First-principles data

- a-Si3N4 with 4.3 NH2/nm² and 4.3 NH/nm², Cl atom (bonded to Ta; accepting an H bond from N; one of 5 alike) of intact adsorbed TaCl5, surface concentration Γ = 0.86 nm⁻²: r2SCAN ΔSCF on r2SCAN+rVV10 geometries (remark: not checked against measurements; one small patch, and a learned potential made the glass; the surface is metastable, as it has a lower form; a bond of the surface opens) ΔBE Cl 2p3/2 vs. gaseous TaCl5 reference averaged over 5 Cl atoms bonded to Ta -3.41 eV, ΔEIS(Cl 2p3/2) relative to Cl bonded to Ta in gaseous TaCl5, averaged over 5 such Cl atoms -2.44 eV, screening contribution to the Cl 2p3/2 CLS with respect to Cl bonded to Ta in TaCl5(g), averaged over 5 such reference atoms -0.97 eV
- bare Rh(111), Cl atom (in Cl2MoO; bonded to Mo, and to Rh of the surface) of reacted MoOCl4 (split into Cl2MoO (on Rh) and 2 × Cl (on Rh)), coverage 1.01 per nm²: RPBE ΔSCF on r2SCAN+rVV10 geometries (remark: not checked against measurements; other products may be lower) ΔBE(Cl 2p3/2) vs. Cl bonded to Mo in MoOCl4(g) (adsorbate-free surface work function Φ added) -1.96 eV
- C-type (bixbyite) Y2O3(111) without adsorbates, Cl atom (bonded to 3 Y of the surface) of reacted SiMe3Cl (split into C3H9Si (on O and Y) and Cl (on Y)), surface concentration Γ = 0.52 nm⁻²: HSE06 ΔSCF on r2SCAN+rVV10 geometries (remark: not checked against measurements; other products may be lower) ΔBE(Cl 2p3/2) relative to gas-phase (CH3)3SiCl (Cl bonded to Si) -2.11 eV
- bare InAs(110) surface, Cl atom (bonded to In of the surface) of the adsorbed product of the step HfCl4 → HfCl3* + Cl*, surface concentration Γ = 0.64 nm⁻²: HSE06 ΔSCF on r2SCAN+rVV10 geometries (remark: not checked against measurements; the product may have lower forms) EB(Cl 2p3/2) − EB(Cl 2p3/2, Cl bonded to Hf in HfCl4 gas) -3.80 eV
- uncovered (100) face of Si0.5Ge0.5, reconstructed into asymmetric dimers with primitive (2×2) periodicity, Cl atom (bonded to Al; one of 2 alike) of intact adsorbed AlCl3, surface concentration Γ = 0.82 nm⁻²: PBEsol ΔSCF on r2SCAN+rVV10 geometries (remark: not checked against measurements; one random arrangement of the alloy) EB(Cl 2p3/2) − EB(Cl 2p3/2, Cl bonded to Al in AlCl3 gas) -2.58 eV
- hydroxyl-covered monoclinic HfO2(-111) with OH densities of 2.3 nm⁻² (terminal) and 2.3 nm⁻² (bridging), Cl atom (in CH3Cl2Si; bonded to Si; accepting an H bond from O) of reacted SiMeCl3 (split into CH3Cl2Si (on Hf and O) and Cl (on Hf)), surface concentration Γ = 0.76 nm⁻²: r2SCAN ΔSCF on r2SCAN+rVV10 geometries (remark: not checked against measurements; other products may be lower) core-level Cl 2p3/2 binding-energy shift (relative to Cl bonded to Si in gaseous SiMeCl3) -1.10 eV, initial-state part of the Cl 2p3/2 shift (relative to Cl bonded to Si in gaseous SiMeCl3) -0.02 eV, final-state (screening) part of the Cl 2p3/2 shift (relative to Cl bonded to Si in gaseous SiMeCl3) -1.08 eV
- bare NiSi(010), in the setting Pnma, whose b is the shortest axis, Cl atom (bonded to Si of the surface; one of 2 alike) of reacted TaCl5 (split into Cl3Ta (on Ni and Si) and 2 × Cl (on Si)), coverage 0.89 per nm²: PBEsol ΔSCF on r2SCAN+rVV10 geometries (remark: not checked against measurements; the thin slab distorts; the surface is metastable, as it has a lower form; other products may be lower) ΔEB(Cl 2p3/2) + Φ(adsorbate-free surface), relative to the average over 5 Cl bonded to Ta in gaseous TaCl5 -2.60 eV
- bare InP(110) surface, Cl atom (in Cl3Si; bonded to Si; one of 3 alike) of reacted SiCl4 (split into Cl3Si (on P) and Cl (on In)), surface concentration Γ = 0.68 nm⁻²: HSE06 ΔSCF on r2SCAN+rVV10 geometries (remark: not checked against measurements; other products may be lower) EB(Cl 2p3/2) − EB(Cl 2p3/2, Cl bonded to Si in SiCl4 gas) -1.67 eV
- bare W(110) slab, Cl atom (in Cl3W; bonded to W, and to 2 W of the surface) of the adsorbed product of the step WCl4* → WCl3* + Cl* (earlier: WCl5 dissociates at its bond to Cl), surface concentration Γ = 0.88 nm⁻²: PBEsol ΔSCF on r2SCAN+rVV10 geometries (remark: not checked against measurements; the product may have lower forms) ΔBE(Cl 2p3/2) vs. Cl bonded to H in HCl(g) (adsorbate-free surface work function Φ added) -2.91 eV
- bare Co(0001), Cl atom (bonded to 3 Co of the surface; one of 2 alike) of reacted AlMeCl2 (split into CH3Al (on Co) and 2 × Cl (on Co)), coverage 1.19 per nm²: r2SCAN ΔSCF on r2SCAN+rVV10 geometries (remark: not checked against measurements; other products may be lower) core-level Cl 2p3/2 binding-energy shift (relative to Cl bonded to Al in gaseous AlMeCl2, after adding the adsorbate-free surface's work function) -2.18 eV, initial-state part of the Cl 2p3/2 shift (relative to Cl bonded to Al in gaseous AlMeCl2, after adding the adsorbate-free surface's work function) 1.16 eV, final-state (screening) part of the Cl 2p3/2 shift (relative to Cl bonded to Al in gaseous AlMeCl2, after adding the adsorbate-free surface's work function) -3.34 eV
- bare Cu(100) slab, Cl atom (in Cl5Si2; bonded to Si, and to Cu of the surface; Cl-Si 2.09 Å, Cl-surface Cu 2.60 Å) of reacted Si2Cl6 (split into Cl5Si2 (on Cu) and Cl (on Cu)), surface concentration Γ = 0.99 nm⁻²: RPBE ΔSCF on r2SCAN+rVV10 geometries (remark: not checked against measurements; other products may be lower) ΔBE(Cl 2p3/2) vs. Cl bonded to Si in Si2Cl6(g) (adsorbate-free surface work function Φ added) -2.10 eV
- bare In0.5Ga0.5As(110), Cl atom (bonded to Ga of the surface) of reacted Si2Cl6 (split into Cl5Si2 (on As) and Cl (on Ga)), coverage 0.69 per nm²: r2SCAN ΔSCF on r2SCAN+rVV10 geometries (remark: not checked against measurements; the alloy is an ordered stand-in; other products may be lower) EB(Cl 2p3/2) − EB(Cl 2p3/2, Cl bonded to Si in Si2Cl6 gas) -3.64 eV, initial-state contribution to the Cl 2p3/2 core-level shift relative to Cl bonded to Si in gas-phase Si2Cl6 -1.67 eV, Cl 2p3/2 BE shift due to final-state effects, referenced to Cl bound to Si in Si2Cl6 vapor -1.97 eV
- anatase TiO2(001) hydroxylated to 4.7 terminal OH groups/nm², Cl atom (bonded to Mo, and to Ti of the surface) of intact adsorbed MoO2Cl2, surface concentration Γ = 0.78 nm⁻²: PBEsol ΔSCF on r2SCAN+rVV10 geometries (remark: not checked against measurements; the real surface's full reconstruction is left out) EB(Cl 2p3/2) − EB(Cl 2p3/2, Cl bonded to Mo in MoO2Cl2 gas) -1.97 eV
- bare MgO(100) surface, Cl atom (in Cl3Si; bonded to Si; Cl-Si 2.03 Å; one of 2 alike) of the adsorbed product of the step Si2Cl6 → SiCl3* + SiCl3* (SiCl3 = trichlorosilyl), surface concentration Γ = 0.71 nm⁻²: r2SCAN ΔSCF on r2SCAN+rVV10 geometries (remark: not checked against measurements; the product may have lower forms) EB(Cl 2p3/2) − EB(Cl 2p3/2, Cl bonded to Si in Si2Cl6 gas) -1.50 eV, initial-state contribution to the Cl 2p3/2 core-level shift relative to Cl bonded to Si in gas-phase Si2Cl6 -0.60 eV, Cl 2p3/2 BE shift due to final-state effects, referenced to Cl bound to Si in Si2Cl6 vapor -0.90 eV
- AlN(10-10), with one NH2 on each top Al and one H on each top N, Cl atom (in Cl3Ti; bonded to Ti; accepting 2 H bonds from N; one of 2 alike) of the adsorbed product of the step N-H* + TiCl4 → N-TiCl3* + HCl, coverage 1.08 per nm²: r2SCAN ΔSCF on r2SCAN+rVV10 geometries (remark: not checked against measurements; the product may have lower forms) EB(Cl 2p3/2) − EB(Cl 2p3/2, Cl bonded to Ti in TiCl4 gas) -3.94 eV, initial-state contribution to the Cl 2p3/2 core-level shift relative to Cl bonded to Ti in gas-phase TiCl4 -3.00 eV, Cl 2p3/2 BE shift due to final-state effects, referenced to Cl bound to Ti in TiCl4 vapor -0.94 eV
- C-type (bixbyite) In2O3(111) without adsorbates, Cl atom (in Cl2HSi; bonded to Si; Cl-Si 2.02 Å) of reacted SiHCl3 (split into Cl2HSi (on O) and Cl (on In)), surface concentration Γ = 0.56 nm⁻²: PBEsol ΔSCF on r2SCAN+rVV10 geometries (remark: not checked against measurements; other products may be lower) EB(Cl 2p3/2) − EB(Cl 2p3/2, Cl bonded to Si in SiHCl3 gas) -0.98 eV
- hydroxylated α-Al2O3(1-102), with 4.1 terminal OH and 4.1 bridging OH per nm², Cl atom (bonded to Al of the surface; accepting 2 H bonds from O) of reacted SiH2Cl2 (split into ClH2Si (on O) and Cl (on Al)), coverage 0.82 per nm²: HSE06 ΔSCF on r2SCAN+rVV10 geometries (remark: not checked against measurements; other products may be lower) EB(Cl 2p3/2) − EB(Cl 2p3/2, Cl bonded to Si in SiH2Cl2 gas) -2.58 eV
- OH-covered β-Ga2O3(010) (terminal hydroxyl density 5.8 nm⁻², bridging hydroxyl density 5.8 nm⁻²), Cl atom (in AlCl2; bonded to Al, and to Ga of the surface; accepting an H bond from O) of the adsorbed product of the step O-H* + AlCl3 → O-AlCl2* + HCl, surface concentration Γ = 0.73 nm⁻²: r2SCAN ΔSCF on r2SCAN+rVV10 geometries (remark: not checked against measurements; the product may have lower forms) EB(Cl 2p3/2) − EB(Cl 2p3/2, Cl bonded to Al in AlCl3 gas) -2.42 eV, initial-state contribution to the Cl 2p3/2 core-level shift relative to Cl bonded to Al in gas-phase AlCl3 -0.89 eV, Cl 2p3/2 BE shift due to final-state effects, referenced to Cl bound to Al in AlCl3 vapor -1.53 eV
- bare Mo(110) slab, Cl atom (bonded to Ta, and to Mo of the surface; one of 2 alike) of intact adsorbed TaCl5, surface concentration Γ = 0.89 nm⁻²: r2SCAN ΔSCF on r2SCAN+rVV10 geometries (remark: not checked against measurements; at best metastable, as a reacted form is lower) ΔEB(Cl 2p3/2) + Φ(adsorbate-free surface), relative to the average over 5 Cl bonded to Ta in gaseous TaCl5 -2.45 eV, initial-state part of the Cl 2p3/2 shift (relative to Cl bonded to Ta in gaseous TaCl5, a mean over 5 such atoms, after adding the adsorbate-free surface's work function) 0.03 eV, final-state (screening) part of the Cl 2p3/2 shift (relative to Cl bonded to Ta in gaseous TaCl5, a mean over 5 such atoms, after adding the adsorbate-free surface's work function) -2.48 eV
- dried amorphous SiO2, with strained, exposed Si and 1.4 free OH per nm², Cl atom (bonded to Hf, and to Si of the surface; Cl-Hf 2.69 Å, Cl-surface Si 2.26 Å) of intact adsorbed HfCp2Cl2, coverage 0.69 per nm²: HSE06 ΔSCF on r2SCAN+rVV10 geometries (remark: not checked against measurements; one small patch, and a learned potential made the glass; the surface is metastable, as it has a lower form) core-level Cl 2p3/2 binding-energy shift (relative to Cl bonded to Hf in gaseous HfCp2Cl2) 1.44 eV
- Si(111) with a full monolayer of OH in on-top sites, Cl atom (in Cl3Zr; bonded to Zr; one of 3 alike) of reacted ZrCl4 (split into Cl3Zr (on O) and Cl (with no bond to the surface)), surface concentration Γ = 0.87 nm⁻²: PBEsol ΔSCF on r2SCAN+rVV10 geometries (remark: not checked against measurements; an idealized termination; other products may be lower) EB(Cl 2p3/2) − EB(Cl 2p3/2, Cl bonded to Zr in ZrCl4 gas) -2.85 eV
- hydroxylated monoclinic ZrO2(001), with 7.5 bridging OH per nm², Cl atom (in Cl2HHfO; bonded to Hf; accepting an H bond from O; one of 2 alike) of the adsorbed product of the step O-HfCl3* + H2O → O-HfCl2(OH)* + HCl (earlier: HfCl4 binds at O-H and loses Cl as HCl), coverage 0.93 per nm²: r2SCAN ΔSCF on r2SCAN+rVV10 geometries (remark: not checked against measurements; the product may have lower forms) EB(Cl 2p3/2) − EB(Cl 2p3/2, Cl bonded to Hf in HfCl4 gas) -2.87 eV, initial-state contribution to the Cl 2p3/2 core-level shift relative to Cl bonded to Hf in gas-phase HfCl4 -1.76 eV, Cl 2p3/2 BE shift due to final-state effects, referenced to Cl bound to Hf in HfCl4 vapor -1.11 eV
- bare Pt(111) slab, Cl atom (in Cl3Si; bonded to Si; one of 2 alike) of reacted SiHCl3 (split into Cl3Si (on Pt) and H (on Pt)), surface concentration Γ = 0.94 nm⁻²: RPBE ΔSCF on r2SCAN+rVV10 geometries (remark: not checked against measurements; other products may be lower) ΔBE(Cl 2p3/2) vs. Cl bonded to Si in SiHCl3(g) (adsorbate-free surface work function Φ added) -2.15 eV
- bare Ir(111), Cl atom (bonded to 3 Ir of the surface) of the adsorbed product of the step MoCl4* → MoCl3* + Cl* (earlier: MoCl5 dissociates at its bond to Cl), coverage 0.98 per nm²: PBEsol ΔSCF on r2SCAN+rVV10 geometries (remark: not checked against measurements; the product may have lower forms) ΔBE(Cl 2p3/2) vs. Cl bonded to H in HCl(g) (adsorbate-free surface work function Φ added) -2.96 eV
- bare w-ZnO(10-10), Cl atom (bonded to 2 Zn of the surface) of reacted MoO2Cl2 (split into ClMoO2 (on O and Zn) and Cl (on Zn)), surface concentration Γ = 0.75 nm⁻²: PBEsol ΔSCF on r2SCAN+rVV10 geometries (remark: not checked against measurements; other products may be lower) EB(Cl 2p3/2) − EB(Cl 2p3/2, Cl bonded to Mo in MoO2Cl2 gas) -2.92 eV
- clean, distorted cubic TaN(100) surface, Cl atom (bonded to Si) of intact adsorbed SiCl4, surface concentration Γ = 0.65 nm⁻²: r2SCAN ΔSCF on r2SCAN+rVV10 geometries (remark: not checked against measurements; the thin slab distorts; the surface is metastable, as it has a lower form; partly dissociated, with a bond stretched by over 18%; the slab is probably too thin, so it may be 0.4 eV off; at best metastable, as a reacted form is lower) ΔBE(Cl 2p3/2) vs. Cl bonded to Si in SiCl4(g) (adsorbate-free surface work function Φ added) -3.64 eV, Cl 2p3/2 BE shift, initial-state part (adsorbate-free surface WF added, reference: Cl bonded to Si in gas-phase SiCl4) -1.47 eV, electronic relaxation part of the work-function-corrected chlorine 2p3/2 XPS shift vs. Cl attached to Si in SiCl4 vapour (Φ of the adsorbate-free surface added) -2.17 eV
- clean Ge(100)-p(2×2) with buckled dimers, Cl atom (bonded to Ge of the surface) of reacted Si2Cl6 (split into Cl5Si2 (on Ge) and Cl (on Ge)), surface concentration Γ = 0.78 nm⁻²: r2SCAN ΔSCF on r2SCAN+rVV10 geometries (remark: not checked against measurements; other products may be lower) EB(Cl 2p3/2) − EB(Cl 2p3/2, Cl bonded to Si in Si2Cl6 gas) -3.35 eV, initial-state contribution to the Cl 2p3/2 core-level shift relative to Cl bonded to Si in gas-phase Si2Cl6 -1.19 eV, Cl 2p3/2 BE shift due to final-state effects, referenced to Cl bound to Si in Si2Cl6 vapor -2.16 eV
- Ru(0001)-(2×2) with 0.25 ML of O in hcp sites, Cl atom (bonded to Si; one of 2 alike) of intact adsorbed SiMeCl3, surface concentration Γ = 0.99 nm⁻²: PBEsol ΔSCF on r2SCAN+rVV10 geometries (remark: not checked against measurements; at best metastable, as a reacted form is lower; the hole is probably overscreened in this small cell; a charge-transfer final state, so the main line may lie higher) core-level Cl 2p3/2 binding-energy shift (relative to Cl bonded to Si in gaseous SiMeCl3, after adding the adsorbate-free surface's work function) -0.65 eV
- bare TiN(100) surface, Cl atom (in Cl3Si; bonded to Si, and to Ti of the surface; one of 2 alike) of the adsorbed product of the step SiCl3* → SiCl2* + Cl* (earlier: Si2Cl6 dissociates at its bond to SiCl3; SiCl3 = trichlorosilyl), surface concentration Γ = 0.86 nm⁻²: r2SCAN ΔSCF on r2SCAN+rVV10 geometries (remark: not checked against measurements; the program warned about the relaxation's electronic state; the product may have lower forms) ΔBE(Cl 2p3/2) vs. Cl bonded to Si in Si2Cl6(g) (adsorbate-free surface work function Φ added) -3.94 eV, Cl 2p3/2 BE shift, initial-state part (adsorbate-free surface WF added, reference: Cl bonded to Si in gas-phase Si2Cl6) -1.77 eV, electronic relaxation part of the work-function-corrected chlorine 2p3/2 XPS shift vs. Cl attached to Si in Si2Cl6 vapour (Φ of the adsorbate-free surface added) -2.17 eV
- amorphous InGaZnO4 with 6.9 OH per nm², Cl atom (in Cl2HHfO; bonded to Hf; accepting an H bond from O; one of 2 alike) of the adsorbed product of the step O-HfCl3* + H2O → O-HfCl2(OH)* + HCl (earlier: HfCl4 binds at O-H and loses Cl as HCl), coverage 0.86 per nm²: PBEsol ΔSCF on r2SCAN+rVV10 geometries (remark: not checked against measurements; one small patch, and a learned potential made the glass; the surface is metastable, as it has a lower form; the product may have lower forms) EB(Cl 2p3/2) − EB(Cl 2p3/2, Cl bonded to Hf in HfCl4 gas) -3.56 eV
- bare Pd(111) slab, Cl atom (in Cl3Si; bonded to Si; one of 2 alike) of reacted Si2Cl6 (split into Cl3Si (on Pd), 2 × Cl (on Pd) and ClSi (on Pd)), surface concentration Γ = 0.95 nm⁻²: r2SCAN ΔSCF on r2SCAN+rVV10 geometries (remark: not checked against measurements; other products may be lower) ΔBE(Cl 2p3/2) vs. Cl bonded to Si in Si2Cl6(g) (adsorbate-free surface work function Φ added) -2.91 eV, Cl 2p3/2 BE shift, initial-state part (adsorbate-free surface WF added, reference: Cl bonded to Si in gas-phase Si2Cl6) -0.50 eV, electronic relaxation part of the work-function-corrected chlorine 2p3/2 XPS shift vs. Cl attached to Si in Si2Cl6 vapour (Φ of the adsorbate-free surface added) -2.41 eV
- bare Ni(111) slab, Cl atom (bonded to 3 Ni of the surface) of reacted MoO2Cl2 (split into ClMoO2 (on Ni) and Cl (on Ni)), surface concentration Γ = 1.20 nm⁻²: PBEsol ΔSCF on r2SCAN+rVV10 geometries (remark: not checked against measurements; other products may be lower) ΔBE(Cl 2p3/2) vs. Cl bonded to Mo in MoO2Cl2(g) (adsorbate-free surface work function Φ added) -2.64 eV